Computed values

r²SCAN gives the (11-20) surface of InAlPSb (P3m1) (4.2 Å film) a specific surface energy of 0.50 J/m².

GGA-PBEsol gives a neutral aluminum-site vacancy (V_Al) in Ru3NiAl4 (I4/mmm, tetragonal) (32-atom supercell) a density of states within about 0.4 eV of the Fermi energy of 0.629 states/eV per atom.